barium carbonate (#160), (112̄0) surface plane, 10.8 Å thick | HSE06@PBE | computed band gap: 5.55 eV
Zn₂SeS (#115), I_S defect, substitution level 1/8 | r²SCAN (remark: doubtful) | substitution energy: 2.64 eV
WMoTe₄ (#12), 2D slab, 1-layer | PBEsol | ionization energy: 4.74 eV
WSSe (P3m1), sheet, 1 layer | PBE+SOC | electron effective mass: 0.41 electron masses
MnPd₂ (#62), neutral Mn_Pd defect (site 1 of 2), 24-atom simulation cell | r²SCAN | density of states within about 0.4 eV of the Fermi level: 0.374 states/eV per atom | spin polarisation near the Fermi level: -4.68 % | net spin moment of the cell: 4.519 μB | largest spin moment on one atom: 4.174 μB
MoReS₄ (#8), 2D slab, thickness of 2 layers | PBE+D3(BJ) | mean distance to the nearest neighbour: 2.386 Å | height between the outermost atoms: 9.326 Å | mean spacing of the layers: 6.032 Å
Sn₃Si₂C₄Ge (#1) | PBE | hole mass (harmonic mean over directions): 0.226 m_e | energy of mixing from Si5C4Ge and Sn5C4Ge in the I-4 structure: 33.77 meV/atom
ScMo₂Ga₄ (#139) | PBE | density of states within about 0.2 eV of the Fermi level: 0.479 states/eV per atom